Calculated properties

Task: estimate the PBEsol ΔSCF on r²SCAN+rVV10 geometries result for an N atom (in C6H18N3Ti; bonded to 2 C and Ti, and to Mo of the surface) of the adsorbed product of the step Ti(NMe2)4 → Ti(NMe2)3* + NMe2* on Mo(110) with half a monolayer of O adsorbed at three-fold hollows in a (2×1) pattern (coverage 0.89 per nm²) (remark: not checked against measurements; the product may have lower forms).
Answer: N 1s binding energy shift with respect to N bound to 2 C and one Ti in gas-phase TDMAT (work function of the adsorbate-free surface added) 0.50 eV

Q: What does HISS give for interstitial H near the interface of amorphous HfO2 on amorphous Al2O3 (0.8 Å into the amorphous Al2O3 from interface 2, bonded to 1 O at charge +1, bonded to 2 Hf at charge -1) (remark: one site in one model; the H stays a proton, with its electrons on the stack's own atoms; not converged with the cell's size; a charge may be bound only by the small cell; its depth differs with its charge; the same calculation in HSE06 missed its lab check)?
A: The U_eff (q = 0) is -3.26 eV.

Task: estimate the DFT (r2SCAN) result for P substituting for Si paired with O substituting for N (PSi–ON) in beta-Si₃N₄ (space group P6₃/m) (charge -2, on the N site with 3 Si at 1.73 Å, atom: Si with 1 O at 1.63 Å and 3 N at 1.73 to 1.75 Å, 1.6 Å from the defect).
Answer: ground-state Bader charge of Si 3.12 e and Si Bader charge variation ΔQ with respect to the perfect lattice 0.04 e

Task: estimate the RPBE//r²SCAN+rVV10 result for the reaction tBuCOOH → O2CtBu* + H* (by O-H scission; tBuCOOH = pivalic acid) on clean Cu(111) (0.88 nm² cell) (remark: r2SCAN+rVV10 missed its lab check on barriers).
Answer: activation barrier from the adsorbed state 0.96 eV and apparent barrier (transition state vs. separated reactants) 1.23 eV

Q: What does r²SCAN on r²SCAN+rVV10 geometries give for intact adsorbed AlMeCl2 on adsorbate-free Si(100) with buckled Si-Si dimers in a p(2×2) arrangement (coverage 0.85 per nm²) (remark: at best metastable, as a reacted form is lower)?
A: The ΔE_vac relative to the adsorbate-free surface is -0.45 eV.

Q: What does DFT (r2SCAN) give for an O atom (bonded to 2 In and 1 Ga; 3.11 Å from the defect) at an O vacancy (charge 0; the missing O was bonded to 2 In and 2 Zn; nearest metals In at 1.5 Å, Zn at 2.3 Å, In at 2.3 Å, Zn at 3.3 Å and Ga at 3.4 Å) in amorphous InGaZnO₄ with a low mass density of 5.24 g cm⁻³ (remark: such values missed their lab check; a learned potential made the glass)?
A: The ¹⁷O quadrupolar coupling constant C_Q is 5.16 MHz and the quadrupolar asymmetry is 0.20.

Q: What does r²SCAN-D4//ωB97X-D3(BJ) give for dissociative electron attachment to gas-phase ZrCl(NH₂)₃ yielding Zr(NH₂)₃⁻ + Cl (remark: not checked against measurements)?
A: The thermodynamic energy threshold E_thr at 0 K is 5.22 eV.

Q: What does r²SCAN+rVV10//rev-vdW-DF2 give for the reaction Ti(CH3CH(CH3)O)4(NH3)* → Ti(CH3CH(CH3)O)4* + NH3* on N/Ti-terminated TiN(100) (remark: the same calculation in rev-vdW-DF2 missed its lab check; no saddle was found on the path)?
A: The maximum energy along the proposed reaction path, relative to the adsorbed reactant is 0.47 eV.

Task: estimate the hybrid DFT (HSE06) result for NiGa5 (space group I4/mcm) (r2SCAN structure).
Answer: product of bulk resistivity and electron mean free path for current along a, with constant mean free path 25.1 ×10⁻¹⁶ Ω m², ρ₀λ product along c (constant mean free path approximation) 11.0 ×10⁻¹⁶ Ω m² and resistivity-mean free path product ρλ in the constant-λ approximation (from the orientationally averaged conductivity) 17.6 ×10⁻¹⁶ Ω m²

Task: estimate the r²SCAN + Landauer transport result for the bcc Mo(110) / about 10 Å of melt-quenched Ta / bcc Mo(110) junction (mean of 2 small samples, listed from the bottom up, close-packed rows parallel) (remark: this method missed its lab check on sharp joins of pure metals; a learned potential made the glass; the film has at least partly crystallized).
Answer: area-specific resistance 1.34 fΩ m²

Q: What does ωB97X-D3(BJ) give for gaseous InMe2(StBu) (name: (tert-butanethiolato)dimethylindium)?
A: The E_ZPE is 5.332 eV.

Task: estimate the ωB97M-V/SMD//B3LYP-D4 result for F⁻ attack on a Si(NH₂)₃-NHSi(CH₃)₃ cluster representing SiCN with Si–N bond rupture in aqueous medium (3 further explicit waters, etchant at 1 mol/L, associative path) (remark: this method missed its lab check).
Answer: free energy of the product complex with respect to the isolated reactants at 25 °C 14.7 kJ mol⁻¹

Task: estimate the r²SCAN on r²SCAN+rVV10 geometries result for reacted F2 (split into 2 × F (on Ti)) on TiO₂(101) (anatase, clean surface) (coverage 0.86 per nm²) (remark: other products may be lower).
Answer: ΔE_vac relative to the adsorbate-free surface 0.31 eV

Q: What does optB88-vdW//rev-vdW-DF2 give for the reaction SiHCl* → SiCl* + H* on Co(0001) (remark: not checked against measurements)?
A: The energy change of the surface reaction, each species adsorbed on its own is -0.55 eV.

Task: estimate the r²SCAN+rVV10 result for a substrate-free HfO₂ film with a thickness of 6 cation layers, cut parallel to the (001) plane of the polar Pca21 crystal (polar axis c, 1×2 cell, with 2 × (OH⁻ added on the positive face and H⁺ added on the negative face), doped with 1 Mg for Hf and 1 O vacancy per 52 Å² cell, dopants in the outermost cation layer at the polarization's negative face) (remark: not checked against measurements; sensitive to the arrangement of H; the k-mesh can miss a band edge).
Answer: ionisation energy EI on the P+ side 6.66 eV, E_vac − E_VBM at the negative polar surface 5.69 eV, χ (P⁺ surface) 2.48 eV, electron affinity χ of the negatively poled surface 1.51 eV and computed energy gap (counting any surface states) 4.18 eV

Task: estimate the DFT (r2SCAN) result for H-decorated O vacancy near the interface of amorphous SiO₂ on amorphous InGaZnO₄ (interface model 2) (1.2 Å into the amorphous InGaZnO4 from interface 1) (remark: one site in one model; the defect moves or rebonds away from this site; a nearby site is lower; a lower structure may be missing; the passivant doesn't stay bonded at the defect; an unsure charge correction; its depth differs with its charge; not checked against measurements).
Answer: binding energy relative to interstitial H 5.0 Å into amorphous InGaZnO₄, bound positive, Fermi level at the amorphous InGaZnO₄ valence band edge 1.61 eV and H binding energy relative to interstitial H 5.0 Å into a-InGaZnO₄, positive if bound, EF at the CBM of a-InGaZnO₄ 1.61 eV

Q: What does scalar-relativistic Hartree-Fock give for the Kr + Tl system (two neutral atoms in free space) (lowest electronic state found, relative to the separate atoms) (remark: not checked against measurements)?
A: The interaction energy at a separation of 0.8 Å is 672.9 eV, the interaction energy at a separation of 0.9 Å is 417.9 eV and the interaction energy at a separation of 1 Å is 264.8 eV.

Q: What does PBEsol on r²SCAN geometries give for Sc occupying the Al site at the (110) glide plane, sheared to the top of the [001] slip barrier, in RuAl (space group Pm3̄m) (remark: not checked against measurements; the straight path's top, though a path that relaxes sideways is lower)?
A: The E_seg at the site nearest the fault plane, negative for binding is 0.030 eV and the segregation energy at the lowest-energy site near the fault (negative = bound) is -0.100 eV.

Task: estimate the a collision-limit estimate on PBE0-D3(BJ) with Lindemann falloff result for the gas-phase reaction CH3NC(CH3)NCO → CH3NC(CH3)N + CO (remark: not checked against measurements; a species has a lower, rearranged form; the products need a change of spin).
Answer: log k upper limit (base 10, k in s⁻¹) at 300 °C and 100 Pa N₂ -11.4

Task: estimate the r²SCAN+SOC result for ZrCuSiAs (space group P4/nmm) (r2SCAN structure).
Answer: mean Fermi velocity vF 6.99 ×10⁵ m/s

Q: What does ωB97M-V/C-PCM//B3LYP-D4 give for acid hydrolysis of the Si–N bond in SiH(NH₂)₂-NHSiH₃ (a cluster model of H-rich nitride or polysilazane) by H₃O⁺ in aqueous solution (3 further explicit waters, etchant at 1 mol/L, associative path) (remark: this method missed its lab check; in ωB97M-V/SMD it lies below a neighboring minimum, so is no barrier from that side)?
A: The ΔG(separated reactants → TS2) at 25 °C (H transfer) is -19.9 kJ mol⁻¹ and the Gibbs energy ΔG of transition state 3 (involving 2 hydrogen transfers) at 25 °C referenced to the reactants at infinite separation is -11.2 kJ mol⁻¹.

Task: estimate the HSE06-D3(BJ)//r²SCAN+rVV10 result for the reaction SiH2Cl2(g) → SiHCl2* + H* (dissociative adsorption; SiHCl2 goes to the Ge atom and H to the Si atom) at two bonded surface atoms (bare Si and bare Ge) on Si(110) surface with its remaining dangling bonds terminated by H (1.25 nm² cell) (remark: r2SCAN+rVV10 missed its lab check on barriers).
Answer: activation energy from the adsorbed state 0.43 eV, apparent activation energy (TS relative to the separated reactants) -0.15 eV, energy barrier of the reverse step 2.17 eV and energetic span of the reaction path (largest rise from any state to a later one) 0.43 eV

Task: estimate the DFT (r2SCAN) result for Al on Zr's site in amorphous Zr61Ni39 (mean over sites) (remark: not checked against measurements; a learned potential made the glass; only 1 site gave a value; sites were chosen for an easy hop of the host's atom).
Answer: binding energy to a neighboring Zr vacancy (positive = attractive) 0.11 eV

Q: What does scalar-relativistic CCSD(T) give for the Ne + Ga system (two neutral atoms in free space) (lowest electronic state found, relative to the separate atoms) (remark: not checked against measurements; less sure, as one determinant describes the pair poorly)?
A: The interaction energy at a separation of 0.7 Å is 218.5 eV.